According to r2SCAN+rVV10, Ta0.54Ti0.46O2.27 glass (remark: a learned potential made the glass) has a density (d) of 6.247 g/cc, a Young's modulus (Y) of 101 GPa, an average cation coordination of 5.64, an average distance between bonded atoms of 1.947 angstrom and a per-atom formation energy of -3.13 eV per atom.